DFT (LDA) run on RuSi2 (space group Fm-3m) finished: electronic DOS in a window of about ±0.2 eV centered on the Fermi energy = 0.725 states/eV per atom, average band velocity magnitude at EF = 5.809 10⁵ m/s
DFT-PBEsol run on Ga2AlCo2 (space group #164), constrained to the Co2AlSi2 lattice finished: electronic DOS in a window of about ±0.2 eV centered on the Fermi energy = 0.723 states/eV per atom, Hill shear modulus = 95.44 GPa, Hill Young's modulus EH = 251.8 GPa, C11 = 350.8 GPa, C12 = 169.8 GPa, C13 = 127.6 GPa
OFR2 run on Al2Co3 (space group #123), +1.5% (001) biaxial strain, out-of-plane dimension fixed finished: electronic DOS in a window of about ±0.2 eV centered on the Fermi energy = 0.645 states/eV per atom, spin polarization around the Fermi energy = -22.12 %, largest atomic spin magnetic moment = 1.916 Bohr magnetons
mBEEF run on MnCuRb2Cl6 (space group #164) finished: electronic DOS in a window of about ±0.2 eV centered on the Fermi energy = 0.760 states/eV per atom, spin polarization around the Fermi energy = -26.07 %, largest atomic spin magnetic moment = 4.417 Bohr magnetons
DFT-r2SCAN run on InNi2AgSb (space group #156) finished: electronic DOS in a window of about ±0.2 eV centered on the Fermi energy = 0.343 states/eV per atom, Hill shear modulus = 48.11 GPa, Hill Young's modulus EH = 126.7 GPa, C11 = 187.6 GPa, C12 = 104.9 GPa, C13 = 72.19 GPa
DFT (LDA) run on AlCo5 (space group #189), biaxial ε∥ = +2%, (0001) plane finished: electronic DOS in a window of about ±0.2 eV centered on the Fermi energy = 1.259 states/eV per atom, spin polarization around the Fermi energy = -58.50 %, largest atomic spin magnetic moment = 1.357 Bohr magnetons, ΔE vs. the undeformed cell = 11.23 meV/atom, average in-plane stress (tensile positive) = 8.757 GPa
DFT-PBEsol run on Ni2Co4WMo (space group #65), biaxial ε∥ = -2.4%, (010) plane finished: electronic DOS in a window of about ±0.2 eV centered on the Fermi energy = 1.188 states/eV per atom, ΔE vs. the undeformed cell = 16.78 meV/atom, average in-plane stress (tensile positive) = -10.29 GPa
r2SCAN+SOC run on cubic OsKO3 finished: electronic DOS in a window of about ±0.2 eV centered on the Fermi energy = 0.578 states/eV per atom